Relaxed structures from a DFT study of a Ge vacancy near the interface of HfO2/SiO2 on Si0.75Ge0.25(001) strained to Si

They can include metastable forms and reference structures, such as a clean host or a free molecule. Learned potentials proposed many of the starting structures, and made any amorphous part.

A periodic cell (Ge21H4Hf33O130Si100, charge +2), relaxed in r2SCAN:
288
Lattice="10.8885 0 0 0 10.8885 0 1.0626 -0.3853 38.1647" pbc="T T T"
Si 1.446 1.726 0.126
O 2.848 2.564 0.136
H 1.799 0.288 0.234
Si 3.982 3.753 0.226
O 8.247 8.13 0.24
Si 9.438 9.242 0.247
O 2.922 8.82 0.337
Si 7.498 1.764 0.434
Si 7.06 7.04 0.404
Si 2.123 7.349 0.362
Si 9.118 3.551 0.465
Si 5.644 2.629 1.6
Si 3.07 5.514 1.596
Si 0.208 8.069 1.57
Si 8.487 0.017 1.666
Ge 0.056 2.692 1.745
Ge 8.181 5.346 1.712
Si 3.49 9.681 1.666
Ge 5.486 8.227 1.826
Si 4.303 1.007 2.705
Ge 1.59 4.131 2.936
Si 9.79 6.644 2.943
Si 6.908 3.93 3.128
Si 1.6 9.284 3.078
Ge 7.103 9.513 3.055
Si 9.815 1.197 3.169
Si 4.37 6.626 3.189
Ge 2.964 2.496 4.196
Si 8.369 2.58 4.436
Si 0.203 5.349 4.432
Ge 8.457 8.017 4.399
Si 5.614 10.798 4.391
Si 2.918 7.948 4.507
Si 0.327 10.726 4.462
Si 5.681 5.279 4.562
Si 6.983 1.236 5.749
Si 4.259 3.873 5.726
Si 1.629 1.256 5.783
Si 9.743 3.959 5.788
Si 1.548 6.636 5.826
Si 7.059 6.687 5.835
Si 4.304 9.396 5.787
Si 9.809 9.386 5.773
Ge 8.377 10.744 7.137
Si 0.237 2.599 7.162
Ge 5.626 2.568 7.174
Ge 2.928 5.25 7.178
Si 8.431 5.342 7.194
Ge 0.205 8.009 7.219
Si 5.679 8.053 7.189
Si 2.987 10.803 7.171
Si 9.753 1.235 8.512
Ge 7.009 3.993 8.542
Si 4.33 6.655 8.525
Ge 1.597 9.443 8.549
Si 4.307 1.228 8.605
Si 1.553 3.94 8.586
Si 9.731 6.67 8.625
Si 7.03 9.397 8.573
Si 2.965 2.644 9.945
Si 11.049 10.761 9.934
Ge 8.378 2.566 9.969
Si 5.646 5.336 9.975
Si 11.117 5.321 9.975
Ge 2.988 8.034 9.965
Si 8.376 8.055 9.977
Si 5.715 10.785 9.957
Si 1.565 1.254 11.158
Si 9.713 3.992 11.292
Si 1.58 6.688 11.338
Si 6.992 6.706 11.306
Si 4.392 9.425 11.291
Si 7.016 1.22 11.414
Si 4.323 3.985 11.382
Si 9.709 9.422 11.372
Ge 2.973 -0.032 12.559
Ge 11.072 2.536 12.588
Ge 8.344 5.349 12.738
Si 2.995 5.423 12.727
Si 11.116 8.062 12.707
Si 5.682 2.615 12.796
Ge 5.698 8.074 12.789
Si 8.354 10.746 12.825
Ge 1.571 3.974 13.892
Si 1.652 9.47 13.914
Si 4.302 1.22 14.102
Si 9.775 1.204 14.091
Si 9.759 6.736 14.091
Si 6.99 3.99 14.198
Si 4.236 6.814 14.208
Ge 7.044 9.416 14.368
Si 0.558 0.072 15.347
Si 2.65 2.417 15.268
Si 10.944 5.112 15.274
Si 8.727 2.859 15.372
Si 3.265 8.673 15.416
Si 5.078 10.323 15.446
Si 5.843 5.668 15.489
O 1.579 1.281 15.738
Si 8.279 7.731 15.66
O 9.843 3.992 15.796
O 7.092 6.641 15.881
H 0.837 5.726 16.363
O 3.063 3.247 16.584
O 8.198 2.096 16.7
O 11.208 10.148 16.739
H 5.344 -0.135 16.846
O 5.081 5.378 16.886
O 2.496 8.575 16.877
O 8.927 8.008 17.126
Si 1.292 9.286 17.748
O 6.519 3.564 17.967
Si 2.604 3.317 18.148
O 10.034 5.84 18.136
Si 7.865 2.684 18.188
O 1.084 3.925 18.242
Si 5.329 4.613 18.296
Si 9.797 7.424 18.393
O 11.238 8.158 18.404
O 2.688 1.823 18.717
O 9.25 3.409 18.656
O 3.852 4.141 18.8
Si 10.518 4.44 18.835
O 1.962 10.209 18.879
O 7.377 1.511 19.147
O 5.96 5.545 19.445
Si 2.068 0.719 19.716
O 9.003 7.694 19.791
O 0.571 1.262 20.045
O 6.657 10.067 20.145
Si 7.519 0.54 20.427
O 10.74 4.731 20.387
O 9.124 0.283 20.552
Si 6.396 5.199 20.977
O 2.935 0.563 21.053
Si 10.377 1.045 21.209
O 7.841 4.539 21.225
Si 9.207 8.001 21.385
Hf 5.991 8.819 21.506
O 5.289 4.172 21.601
O 6.394 6.681 21.65
O 10.386 8.97 21.691
O 7.091 1.209 21.819
O 3.257 5.773 21.823
O 10.026 2.436 22.039
Hf 9.716 4.479 22.008
O 4.131 8.251 22.001
O 9.333 6.598 22.242
O 7.874 8.591 22.209
O 2.859 3.156 22.322
O 1.541 7.706 22.309
Si 3.893 4.382 22.359
O 11.012 0.294 22.496
Si 3.01 7.205 22.521
O 5.371 10.315 22.744
Hf 3.154 1.058 22.968
O 11.294 4.842 23.299
Hf 0.686 9.253 23.27
O 2.571 9.972 23.45
Hf 7.587 6.677 23.493
Hf 6.576 0.879 23.708
O 4.911 2.003 23.738
O 1.582 1.839 23.885
O 3.839 4.622 24.014
O 6.466 5.053 23.968
Hf 10.429 1.568 24.118
O 8.86 4.899 24.103
O 8.405 2.023 24.157
O 3.351 7.24 24.197
O 5.875 7.667 24.157
Hf 1.838 3.857 24.332
Hf 4.426 9.23 24.291
O 11.462 7.864 24.814
Hf 10.433 6.071 24.888
O 8.735 7.5 24.931
O 10.627 10.633 24.888
Hf 5.03 5.97 25.131
O 6.205 10.189 25.06
O 3.703 0.388 25.189
Hf 7.499 3.648 25.159
O 10.996 3.113 25.409
O 1.381 5.518 25.621
O 6.58 1.717 25.705
Hf 4.539 2.261 25.866
O 2.71 3.054 26.063
O 5.587 4.063 26.081
Hf 2.149 7.359 26.172
O 3.705 8.819 26.186
O 6.692 6.338 26.456
O 3.76 6.073 26.671
O 8.593 9.827 26.674
O 9.793 6.057 26.759
Hf 6.812 -0.184 26.918
Hf 8.3 7.645 26.925
Hf 10.513 10.474 26.939
O 1.438 0.831 26.994
O 7.993 3.821 27.048
O 1.271 9.171 27.017
Hf 3.003 10.534 27.036
O 9.912 1.509 27.183
Hf 0.936 2.775 27.317
O 4.672 0.957 27.494
O 6.491 8.863 27.69
Hf 6.504 4.986 28.026
O 1.931 6.956 28.233
O 9.973 8.007 28.172
O 7.258 1.205 28.341
O 10.384 3.981 28.348
Hf 8.871 2.565 28.515
O 2.234 3.859 28.488
O 4.897 3.747 28.598
Hf 3.376 5.533 28.662
O 8.02 6.237 28.68
Hf 9.953 5.923 28.9
O 5.225 6.451 29.001
O 2.746 9.799 29
O 10.608 10.396 29.024
Hf 0.825 8.578 29.131
Hf 5.593 1.967 29.338
O 0.912 1.941 29.484
O 7.29 3.542 29.544
Hf 5.778 8.384 29.512
O 5.41 10.551 29.775
O 3.732 1.597 30.047
O 11.055 7.014 30.288
O 9.268 1.963 30.424
Hf 2.335 3.038 30.368
O 7.401 8.256 30.488
O 2.9 5.176 30.563
Hf 3.609 10.449 30.622
Hf 10.885 0.564 30.716
O 9.528 4.767 30.864
O 4.388 8.542 30.988
O 0.903 9.439 31.043
O 5.838 2.598 31.384
Hf 7.917 3.323 31.529
O 1.939 0.962 31.712
O 1.026 3.767 31.822
Si 10.554 4.604 32.09
Si 7.708 8.485 32.054
O 7.062 5.012 32.215
O 3.473 3.454 32.266
Hf 11.155 7.951 32.291
O 9.876 0.162 32.418
O 2.38 7.287 32.395
O 9.161 7.934 32.382
O 7.442 10.039 32.391
Hf 2.497 5.268 32.638
Si 4.824 2.683 32.657
O 7.793 1.782 32.776
O 11.221 5.887 32.808
O 3.199 9.932 32.782
O 6.482 7.681 32.866
Si 8.392 0.313 33.026
O 4.26 1.199 33.042
Hf 4.067 8.052 33.019
Si 2.742 0.565 33.089
O 4.709 6.035 33.075
O 9.666 3.709 33.168
Si 6.355 6.032 33.207
O 5.446 3.388 34.001
O 11.205 8.749 34.129
O 1.886 0.888 34.39
O 8.238 0.086 34.649
O 2.536 5.369 34.63
O 7.147 5.95 34.639
Si 9.91 3.519 34.808
O 3.428 7.863 34.904
O 11.48 3.065 35.051
Si 1.891 2.122 35.44
O 8.796 2.52 35.394
O 9.547 4.952 35.448
O 3.458 2.614 35.451
Si 5.093 2.82 35.494
O 9.277 7.502 35.463
O 6.184 1.599 35.645
Si 8.433 6.13 35.609
Si 2.548 6.674 35.577
Si 10.781 8.156 35.551
Si 7.795 1.257 35.656
O 1.007 7.051 35.964
O 5.377 3.744 36.822
O 10.791 9.203 36.846
O 1.645 1.551 36.926
O 7.768 6.067 37.107
O 3.186 6.33 37.051
O 8.124 0.75 37.16
H 10.703 3.601 37.322

A periodic cell (Ge21H4Hf33O130Si100), relaxed in r2SCAN:
288
Lattice="10.8885 0 0 0 10.8885 0 1.0626 -0.3853 38.1647" pbc="T T T"
Si 1.439 1.734 0.138
O 2.838 2.576 0.098
H 1.792 0.295 0.195
Si 3.978 3.762 0.248
O 8.244 8.124 0.202
O 2.919 8.825 0.341
Si 9.433 9.244 0.273
Si 7.055 7.045 0.429
Si 2.113 7.353 0.397
Si 7.479 1.764 0.468
Si 9.102 3.543 0.49
Si 5.622 2.629 1.604
Si 3.071 5.525 1.594
Si 0.195 8.069 1.568
Si 8.477 0.012 1.666
Ge 8.178 5.349 1.73
Si 3.484 9.68 1.685
Ge 0.055 2.692 1.76
Ge 5.482 8.226 1.846
Si 4.288 0.997 2.722
Ge 1.601 4.126 2.95
Si 9.791 6.641 2.965
Si 6.906 3.919 3.139
Si 1.597 9.28 3.087
Ge 7.106 9.505 3.075
Si 9.814 1.184 3.175
Si 4.374 6.615 3.207
Ge 2.959 2.494 4.198
Si 8.368 2.567 4.435
Si 0.207 5.341 4.43
Ge 8.463 8.011 4.402
Si 5.615 10.789 4.388
Si 2.912 7.936 4.506
Si 0.328 10.723 4.467
Si 5.684 5.27 4.569
Si 4.256 3.866 5.741
Si 6.979 1.232 5.762
Si 1.626 1.256 5.791
Si 9.742 3.954 5.79
Si 1.543 6.63 5.839
Si 7.06 6.684 5.845
Si 4.298 9.39 5.79
Si 9.808 9.385 5.786
Ge 8.378 10.745 7.127
Si 0.23 2.597 7.162
Ge 5.625 2.566 7.164
Ge 2.921 5.25 7.168
Si 8.432 5.339 7.191
Ge 0.204 8.004 7.212
Si 5.674 8.048 7.185
Si 2.985 10.8 7.166
Si 9.752 1.231 8.521
Ge 7.01 3.987 8.546
Si 4.324 6.65 8.533
Si 4.31 1.224 8.605
Si 1.553 3.938 8.587
Si 9.735 6.665 8.629
Ge 1.596 9.438 8.554
Si 7.033 9.394 8.57
Si 2.966 2.641 9.931
Ge 8.377 2.568 9.947
Ge 2.987 8.031 9.95
Si 5.715 10.779 9.944
Si 11.053 10.759 9.916
Si 5.647 5.334 9.954
Si 11.116 5.314 9.969
Si 8.375 8.052 9.966
Si 1.565 1.254 11.156
Si 9.713 3.982 11.294
Si 1.581 6.684 11.336
Si 6.993 6.7 11.302
Si 4.391 9.425 11.29
Si 7.021 1.218 11.403
Si 4.326 3.984 11.371
Si 9.714 9.42 11.365
Ge 2.978 -0.031 12.525
Ge 11.07 2.534 12.557
Si 2.998 5.417 12.712
Ge 8.348 5.351 12.704
Si 11.12 8.063 12.692
Si 5.683 2.61 12.774
Ge 5.696 8.069 12.758
Si 8.358 10.748 12.809
Ge 1.575 3.96 13.884
Si 1.657 9.478 13.904
Si 4.303 1.216 14.087
Si 9.778 1.209 14.085
Si 9.757 6.737 14.081
Si 6.993 3.991 14.178
Si 4.245 6.807 14.199
Ge 7.046 9.41 14.351
Si 2.659 2.405 15.238
Si 10.939 5.108 15.235
Si 0.563 0.079 15.316
Si 8.728 2.869 15.334
Si 3.273 8.668 15.385
Si 5.074 10.309 15.415
Si 5.853 5.666 15.453
Si 8.271 7.732 15.626
O 1.591 1.277 15.753
O 9.839 3.999 15.809
O 7.092 6.639 15.899
H 0.824 5.72 16.336
O 3.078 3.23 16.573
O 8.197 2.114 16.684
O 11.207 10.162 16.729
H 5.324 -0.15 16.822
O 5.101 5.357 16.87
O 2.504 8.578 16.867
O 8.92 8.008 17.115
Si 1.295 9.292 17.71
O 6.522 3.55 18.028
Si 2.614 3.315 18.12
Si 7.881 2.681 18.166
O 1.094 3.922 18.246
O 10.04 5.848 18.155
Si 5.329 4.612 18.276
Si 9.8 7.438 18.363
O 11.239 8.174 18.4
O 2.695 1.832 18.733
O 9.257 3.407 18.67
O 3.852 4.144 18.795
Si 10.527 4.438 18.813
O 1.957 10.204 18.874
O 7.426 1.49 19.131
O 5.942 5.554 19.445
Si 2.064 0.713 19.693
O 9.014 7.703 19.787
O 0.566 1.257 20.044
O 6.662 10.068 20.149
Si 7.527 0.542 20.419
O 10.746 4.715 20.382
O 9.123 0.262 20.6
Si 6.386 5.193 20.962
O 2.919 0.56 21.05
Si 10.387 1.039 21.212
O 7.834 4.544 21.237
Si 9.207 7.994 21.374
Hf 5.994 8.807 21.484
O 5.286 4.165 21.604
O 6.379 6.671 21.656
O 10.373 8.967 21.725
O 7.075 1.221 21.805
O 3.256 5.772 21.829
Hf 9.72 4.476 21.984
O 4.134 8.251 22.03
O 10.031 2.428 22.051
O 9.335 6.591 22.24
O 7.865 8.574 22.201
O 2.848 3.158 22.325
O 1.541 7.704 22.318
Si 3.889 4.378 22.356
O 11.039 0.296 22.5
Si 3.009 7.202 22.53
O 5.389 10.298 22.736
Hf 3.14 1.055 22.952
O 11.288 4.837 23.301
Hf 0.687 9.253 23.278
Hf 7.584 6.66 23.481
O 2.576 9.97 23.455
Hf 6.573 0.877 23.69
O 4.902 1.99 23.727
O 1.584 1.84 23.896
O 3.838 4.614 24.015
O 6.462 5.041 23.975
Hf 10.43 1.568 24.114
O 8.856 4.895 24.109
O 8.404 2.015 24.157
O 3.347 7.23 24.206
O 5.876 7.651 24.172
Hf 1.836 3.856 24.333
Hf 4.433 9.221 24.282
O 11.458 7.863 24.821
Hf 10.429 6.069 24.883
O 8.727 7.493 24.928
O 10.624 10.633 24.89
Hf 5.029 5.961 25.137
O 6.206 10.187 25.055
O 3.704 0.384 25.195
Hf 7.499 3.642 25.16
O 10.994 3.108 25.414
O 1.376 5.517 25.622
O 6.574 1.714 25.696
Hf 4.534 2.252 25.857
O 2.709 3.053 26.067
O 5.585 4.056 26.088
Hf 2.149 7.356 26.175
O 3.704 8.816 26.183
O 6.688 6.335 26.464
O 3.758 6.068 26.674
O 8.592 9.824 26.673
O 9.791 6.058 26.757
Hf 6.812 -0.181 26.911
Hf 8.298 7.64 26.921
Hf 10.513 10.47 26.943
O 1.439 0.827 26.994
O 7.992 3.819 27.049
O 1.273 9.17 27.02
Hf 3.005 10.529 27.037
O 9.912 1.504 27.188
Hf 0.937 2.771 27.322
O 4.674 0.958 27.493
O 6.482 8.872 27.691
Hf 6.505 4.983 28.032
O 1.937 6.959 28.236
O 9.972 8.009 28.169
O 7.256 1.208 28.336
O 10.383 3.982 28.345
Hf 8.872 2.564 28.52
O 2.232 3.862 28.489
O 4.897 3.755 28.61
Hf 3.379 5.532 28.672
O 8.021 6.238 28.682
Hf 9.954 5.923 28.904
O 5.227 6.457 29.003
O 2.749 9.802 29.006
O 10.608 10.396 29.026
Hf 0.825 8.576 29.139
Hf 5.593 1.967 29.346
O 0.912 1.942 29.481
O 7.293 3.543 29.546
Hf 5.772 8.392 29.516
O 5.414 10.567 29.786
O 3.726 1.602 30.038
O 11.057 7.011 30.282
O 9.272 1.964 30.422
Hf 2.332 3.043 30.374
O 7.396 8.26 30.486
O 2.899 5.174 30.565
Hf 3.609 10.458 30.631
Hf 10.886 0.564 30.722
O 9.53 4.77 30.86
O 4.387 8.551 30.987
O 0.895 9.438 31.047
O 5.831 2.607 31.383
Hf 7.916 3.328 31.54
O 1.936 0.962 31.707
O 1.02 3.766 31.822
Si 10.55 4.605 32.093
Si 7.707 8.481 32.055
O 7.057 5.017 32.211
O 3.469 3.453 32.266
Hf 11.157 7.954 32.314
O 9.873 0.165 32.416
O 2.379 7.284 32.391
O 9.161 7.927 32.365
O 7.447 10.035 32.391
Si 4.821 2.684 32.664
Hf 2.496 5.267 32.658
O 7.787 1.775 32.755
O 11.221 5.888 32.806
O 3.187 9.931 32.779
O 6.481 7.681 32.864
Si 8.389 0.313 33.034
O 4.257 1.19 33.015
Hf 4.061 8.051 33.031
Si 2.735 0.566 33.093
O 4.708 6.037 33.072
O 9.655 3.713 33.162
Si 6.355 6.031 33.218
O 5.445 3.384 34.002
O 11.188 8.757 34.132
O 1.878 0.893 34.385
O 8.231 0.091 34.649
O 2.543 5.379 34.632
O 7.144 5.949 34.641
Si 9.904 3.522 34.816
O 3.417 7.865 34.896
O 11.478 3.069 35.025
Si 1.887 2.126 35.448
O 8.782 2.52 35.368
O 3.455 2.615 35.419
O 9.54 4.959 35.436
O 9.265 7.504 35.441
Si 5.092 2.821 35.51
O 6.177 1.591 35.627
Si 8.426 6.135 35.631
Si 2.542 6.679 35.601
Si 10.766 8.164 35.569
Si 7.79 1.256 35.675
O 11.879 7.042 35.931
O 5.379 3.744 36.821
O 10.789 9.201 36.85
O 1.638 1.562 36.922
O 7.762 6.068 37.114
O 3.179 6.351 37.059
O 8.127 0.759 37.165
H 10.665 3.565 37.325

A periodic cell (Ge21H4Hf33O130Si100, charge +2), relaxed in r2SCAN:
288
Lattice="10.8885 0 0 0 10.8885 0 1.0626 -0.3853 38.1647" pbc="T T T"
Si 1.579 1.572 0.233
O 2.908 2.515 0.189
Si 3.983 3.775 0.229
O 8.29 8.087 0.159
Si 9.422 9.254 0.199
O 2.766 8.933 0.343
Si 7.506 1.759 0.439
Si 7.176 6.933 0.351
Si 2.077 7.371 0.39
Si 9.177 3.493 0.457
Si 2.385 10.31 1.17
Si 0.135 8.081 1.548
Si 8.46 0.007 1.644
Si 5.698 2.758 1.572
Si 3.033 5.536 1.566
Ge 5.534 8.098 1.594
Ge 8.284 5.301 1.716
Ge 0.091 2.624 1.754
H 3.707 0.309 1.916
Ge 1.54 4.179 2.918
Ge 6.969 9.513 2.92
Si 4.447 1.362 2.984
Si 9.744 6.701 2.967
Si 6.911 4.029 3.148
Si 4.339 6.719 3.093
Si 1.395 9.414 3.073
Si 9.731 1.23 3.178
Ge 2.89 2.657 4.289
Si 8.335 2.651 4.441
Si 0.177 5.414 4.422
Si 2.902 8.106 4.367
Ge 8.371 8.073 4.371
Si 5.644 10.823 4.412
Si 5.638 5.393 4.529
Si 0.199 10.805 4.518
Si 1.538 6.772 5.741
Si 1.566 1.322 5.8
Si 6.975 1.305 5.773
Si 4.238 4.012 5.761
Si 9.711 4.036 5.787
Si 7.004 6.765 5.838
Si 4.249 9.479 5.769
Si 9.695 9.451 5.795
Ge 8.334 -0.065 7.175
Si 2.94 -0.012 7.165
Ge 5.591 2.643 7.155
Si 11.082 2.68 7.17
Ge 2.881 5.392 7.152
Si 8.389 5.409 7.186
Si 5.624 8.136 7.178
Ge 11.05 8.067 7.175
Si 9.72 1.317 8.533
Ge 6.971 4.06 8.542
Si 4.288 6.749 8.535
Ge 1.54 9.511 8.532
Si 4.265 1.307 8.594
Si 1.518 4.046 8.56
Si 9.697 6.739 8.608
Si 6.972 9.472 8.58
Si 11.016 -0.057 9.925
Si 2.927 2.735 9.915
Si 5.661 -0.028 9.952
Ge 8.339 2.64 9.967
Si 5.608 5.41 9.955
Si 11.075 5.391 9.965
Ge 2.937 8.111 9.955
Si 8.336 8.125 9.958
Si 1.532 1.338 11.138
Si 9.677 4.062 11.294
Si 1.538 6.757 11.333
Si 6.961 6.771 11.297
Si 4.344 9.498 11.291
Si 6.974 1.288 11.408
Si 4.287 4.059 11.367
Si 9.67 9.49 11.361
Ge 2.933 0.048 12.534
Ge 11.039 2.601 12.569
Ge 8.308 5.418 12.723
Si 2.958 5.486 12.714
Si 11.074 8.13 12.694
Si 8.313 -0.078 12.812
Si 5.641 2.683 12.78
Ge 5.66 8.136 12.768
Ge 1.542 4.029 13.886
Si 1.62 9.539 13.892
Si 4.267 1.28 14.086
Si 9.746 1.262 14.075
Si 9.727 6.797 14.086
Si 6.96 4.047 14.184
Si 4.211 6.863 14.198
Ge 7.013 9.472 14.36
Si 0.525 0.126 15.329
Si 2.621 2.466 15.252
Si 8.695 2.912 15.348
Si 10.908 5.166 15.256
Si 3.234 8.723 15.381
Si 5.039 10.375 15.422
Si 5.814 5.712 15.478
O 1.544 1.336 15.73
Si 8.245 7.783 15.651
O 9.806 4.048 15.784
O 7.053 6.699 15.87
H 0.802 5.776 16.348
O 3.052 3.281 16.575
O 8.173 2.135 16.675
O 11.178 10.196 16.722
H 5.291 -0.077 16.823
O 2.458 8.607 16.838
O 5.082 5.396 16.886
O 8.895 8.033 17.126
Si 1.265 9.322 17.717
O 6.487 3.549 17.991
Si 2.591 3.343 18.136
O 10.025 5.866 18.138
Si 7.853 2.693 18.174
O 1.067 3.943 18.225
Si 5.316 4.626 18.293
Si 9.779 7.45 18.382
O 11.212 8.199 18.386
O 9.232 3.431 18.64
O 2.685 1.851 18.713
O 3.832 4.173 18.797
Si 10.503 4.457 18.82
O 1.957 10.231 18.849
O 7.408 1.496 19.128
O 5.96 5.548 19.447
Si 2.072 0.731 19.696
O 8.995 7.702 19.793
O 0.576 1.266 20.044
O 6.675 10.055 20.134
Si 7.534 0.531 20.412
O 10.735 4.724 20.377
O 9.136 0.263 20.558
O 2.943 0.555 21.031
Si 6.407 5.18 20.97
Si 10.391 1.028 21.208
O 7.852 4.519 21.219
Si 9.211 7.984 21.388
Hf 6.011 8.796 21.484
O 5.304 4.147 21.593
O 6.407 6.658 21.658
O 10.394 8.944 21.704
O 7.096 1.199 21.804
O 3.274 5.747 21.822
O 10.04 2.415 22.046
Hf 9.728 4.458 22
O 4.159 8.223 22.031
O 9.338 6.576 22.239
O 7.878 8.574 22.215
O 2.873 3.132 22.318
O 1.563 7.684 22.303
Si 3.91 4.355 22.353
O 11.034 0.271 22.489
Si 3.028 7.175 22.526
O 5.395 10.283 22.731
Hf 3.169 1.028 22.949
O 11.311 4.814 23.296
Hf 0.706 9.226 23.268
O 2.592 9.948 23.44
Hf 7.597 6.642 23.496
Hf 6.594 0.849 23.693
O 4.924 1.965 23.732
O 1.604 1.808 23.882
O 3.859 4.589 24.011
O 6.484 5.012 23.972
Hf 10.45 1.537 24.114
O 8.878 4.865 24.102
O 8.425 1.986 24.156
O 3.363 7.201 24.201
O 5.893 7.621 24.184
Hf 1.859 3.825 24.326
Hf 4.449 9.192 24.279
O 11.482 7.828 24.81
Hf 10.454 6.034 24.884
O 8.756 7.46 24.935
O 10.654 10.6 24.884
O 6.233 10.15 25.043
Hf 5.051 5.926 25.139
O 3.728 0.345 25.192
Hf 7.52 3.61 25.16
O 11.019 3.078 25.41
O 1.401 5.481 25.62
O 6.598 1.676 25.697
Hf 4.558 2.215 25.861
O 2.731 3.017 26.059
O 5.607 4.018 26.087
Hf 2.172 7.319 26.167
O 3.729 8.778 26.179
O 6.722 6.281 26.465
O 3.781 6.031 26.677
O 8.624 9.78 26.671
O 9.816 6.008 26.761
Hf 6.842 -0.233 26.901
Hf 8.325 7.595 26.925
Hf 10.542 10.432 26.934
O 1.468 0.789 26.998
O 1.293 9.126 27.014
Hf 3.032 10.489 27.033
O 8.017 3.767 27.052
O 9.943 1.465 27.176
Hf 0.964 2.732 27.311
O 4.697 0.913 27.495
O 6.521 8.814 27.679
Hf 6.529 4.931 28.033
O 1.955 6.911 28.233
O 9.994 7.952 28.18
O 7.285 1.15 28.33
O 10.408 3.928 28.354
Hf 8.897 2.508 28.511
O 2.26 3.815 28.49
O 4.923 3.693 28.613
Hf 3.398 5.492 28.668
O 8.046 6.179 28.694
Hf 9.978 5.869 28.899
O 5.255 6.4 29.001
O 2.771 9.743 28.996
O 10.638 10.348 29.022
Hf 0.849 8.526 29.126
Hf 5.623 1.908 29.335
O 0.945 1.89 29.5
O 7.319 3.478 29.55
Hf 5.823 8.331 29.505
O 5.444 10.49 29.769
O 3.763 1.533 30.053
O 11.085 6.953 30.286
O 9.291 1.891 30.421
Hf 2.377 2.987 30.366
O 7.444 8.218 30.488
O 2.93 5.13 30.571
Hf 3.642 10.385 30.613
Hf 10.919 0.507 30.72
O 9.571 4.681 30.898
O 4.428 8.473 30.974
O 0.934 9.378 31.04
O 5.878 2.514 31.392
Hf 7.958 3.245 31.526
O 1.972 0.895 31.73
O 1.088 3.698 31.839
Si 10.608 4.518 32.113
Si 7.754 8.424 32.056
O 7.099 4.932 32.209
O 3.526 3.4 32.255
Hf 11.198 7.875 32.277
O 9.913 0.113 32.43
O 2.427 7.22 32.398
O 9.204 7.866 32.379
O 7.485 9.972 32.42
Si 4.862 2.615 32.661
Hf 2.547 5.204 32.654
O 7.828 1.723 32.799
O 11.267 5.815 32.816
O 3.26 9.863 32.761
O 6.53 7.607 32.861
Si 8.431 0.255 33.044
Hf 4.123 7.984 33.001
Si 2.783 0.484 33.094
O 4.288 1.143 33.069
O 4.761 5.966 33.091
O 9.768 3.586 33.198
Si 6.41 5.958 33.205
O 5.458 3.329 34.014
O 11.247 8.706 34.104
O 1.94 0.745 34.419
O 7.237 5.862 34.618
O 8.277 0.036 34.672
O 2.576 5.342 34.654
Si 9.99 3.409 34.838
O 3.486 7.835 34.893
O 11.529 2.879 35.176
O 8.824 2.471 35.427
O 9.674 4.878 35.422
O 9.337 7.429 35.439
Si 1.953 1.932 35.516
O 3.483 2.512 35.495
Si 5.112 2.76 35.504
Si 10.82 8.13 35.529
Si 8.534 6.034 35.575
Si 2.597 6.663 35.581
Si 7.818 1.208 35.669
O 6.208 1.55 35.66
O 1.061 7.055 35.976
O 5.375 3.713 36.817
O 10.794 9.211 36.799
O 1.822 1.239 36.988
O 7.89 5.912 37.076
O 3.228 6.365 37.072
O 8.119 0.715 37.184
H 10.757 3.588 37.329
